Simulation summary

Q: What does r2SCAN meta-GGA give for C2GaGeMo4 (space group P-6m2, hexagonal)?
A: The E_form is -0.12 eV atom⁻¹.

Q: What does SG4 give for AlCu3Nb (space group Cmcm, orthorhombic)?
A: The E_form is -0.07 eV atom⁻¹.

Task: estimate the DFT (PBEsol) result for Ni2ScSi3 (space group I4/mmm, tetragonal).
Answer: E_form -0.74 eV atom⁻¹

Q: What does SevenNet-l3i5 (machine-learned potential) give for Br6InPbSc (space group P312, trigonal)?
A: The E_form is -1.33 eV atom⁻¹.

Task: estimate the vdW-DF3-opt1 result for Ag2CuGa2 (space group I4mm).
Answer: E_form 0.00 eV atom⁻¹

Q: What does PET-OMat-S (machine-learned potential) give for MoS4Se4V3 (space group P3m1, trigonal) (remark: doubtful: it includes the strain energy of another functional's geometry)?
A: The E_form is -0.70 eV atom⁻¹.

Q: What does rev-vdW-DF2 give for Ge5SSe5Te4 (space group P3m1)?
A: The E_form is -0.06 eV atom⁻¹.

Task: estimate the RPA@r²SCAN result for Al2O6W (space group P-31m, trigonal).
Answer: E_form -2.80 eV atom⁻¹

Task: estimate the r2SCAN meta-GGA result for ordered CdBeSe0.5Te1.5 (space group P3m1, trigonal).
Answer: E_form -0.43 eV atom⁻¹

Task: estimate the r²SCAN+rVV10 result for CI2Se4 (space group Pna21, orthorhombic) (remark: doubtful: it includes the strain energy of another functional's geometry).
Answer: E_form 0.12 eV atom⁻¹

Task: estimate the TM result for Co2GaNb2Sb (space group I-42d, tetragonal) (remark: doubtful: it includes the strain energy of another functional's geometry).
Answer: E_form -0.43 eV atom⁻¹

Q: What does r2SCAN meta-GGA give for NbO6Pb2Sc (space group Amm2, orthorhombic)?
A: The E_form is -2.56 eV atom⁻¹.

Task: estimate the PET-OMAD-S (machine-learned potential) result for AgBr5ClCs2Si (space group I4mm, tetragonal).
Answer: E_form -1.18 eV atom⁻¹

Q: What does MACE-MPA-0 (machine-learned potential) give for GeSeTe (space group P-3m1, trigonal) (remark: doubtful: it includes the strain energy of another functional's geometry)?
A: The E_form is -0.05 eV atom⁻¹.

Q: What does r2SCAN meta-GGA give for Fe3O3S2Sr2 (space group Pbam, orthorhombic) (remark: doubtful: it includes the strain energy of another functional's geometry)?
A: The E_form is -1.76 eV atom⁻¹.

Task: estimate the DFT (PBEsol) result for Co3Re2Zn (space group P-3m1, trigonal) (remark: doubtful: this method may have relaxed the cell to another structure than the given one).
Answer: E_form 0.11 eV atom⁻¹

Task: estimate the DFT-LDA result for AgCdCuGeSe2Te2 (space group P1, triclinic) (remark: doubtful: it includes the strain energy of another functional's geometry).
Answer: E_form -0.09 eV atom⁻¹

Task: estimate the DFT (PBEsol) result for AlNb2Ru4Ti (space group R3m, rhombohedral) (R3m configuration, 25% heteroatomic pairs).
Answer: E_form -0.55 eV atom⁻¹

Q: What does optB88-vdW give for Al2In3N3P2 (space group Cm, monoclinic) (remark: doubtful: it includes the strain energy of another functional's geometry)?
A: The E_form is -0.48 eV atom⁻¹.

Task: estimate the DFT-LDA result for PbSb2O6 (space group P-31m) (remark: doubtful: it includes the strain energy of another functional's geometry).
Answer: E_form -1.71 eV atom⁻¹

Q: What does SevenNet-0 (machine-learned potential) give for F6MgPt (space group P-31c, trigonal)?
A: The E_form is -2.13 eV atom⁻¹.

Task: estimate the HSE06 hybrid DFT result for F6InTl (space group P-3, trigonal).
Answer: E_form -2.26 eV atom⁻¹

Q: What does PET-MAD-S 1.6 (machine-learned potential) give for ordered Sn0.1Ge0.1Si0.8 (space group Imm2, orthorhombic)?
A: The E_form is 0.06 eV atom⁻¹.

Task: estimate the MACE-MPA-0 (machine-learned potential) result for As2CrV (space group Pmc21, orthorhombic).
Answer: E_form -0.33 eV atom⁻¹